DFT results

PBEsol on HSE06 geometries predicts that Ga-site Mg next to Ga-site Mg in monoclinic Ga₂O₃ (charge 0, spin 1, on the Ga site with 4 O at a mean 1.84 Å and the Ga site with 6 O at a mean 2.00 Å, about C1 symmetry, nucleus: O with 1 Ga at 1.88 Å and 2 Mg at 1.97 to 2.08 Å, with the most spin) has a ¹⁷O A_iso of -14.4 MHz, an electron–nuclear dipolar coupling constant T for ¹⁷O (A∥ = A_iso + 2T) of -44.3 MHz, an eQV_zz/h at the ¹⁷O nucleus of -7.87 MHz and a net unpaired spin inside the atomic Voronoi polyhedron of 0.585 electrons.
DD-PBE0 on HSE06 geometries predicts that Mg on Al's site next to Mg on Al's site in alpha-Al2O3 (R-3c) (charge 0, spin 1, about Ci symmetry, nucleus: O with 4 Al at 1.85 to 2.00 Å, 2.62 Å from the atom with the most spin, mean of 2 alike) has a ¹⁷O A_iso of -1.04 MHz, an electron–nuclear dipolar coupling constant T for ¹⁷O (A∥ = A_iso + 2T) of -2.49 MHz, an eQV_zz/h at the ¹⁷O nucleus of 2.21 MHz and a net unpaired spin inside the atomic Voronoi polyhedron of 0.024 electrons.